First-principles data

baddeleyite (zirconia), -4.5% uniaxial strain along [001] by DFT (PBEsol) (remark: doubtful) => hole conductivity effective mass (directional harmonic mean) 1.617 m₀
SnCu$_{2}$Te$_{3}$ (No. 36) by PET-MAD-S 1.6 (machine-learned potential) => atomic volume 28.8 Å³ per atom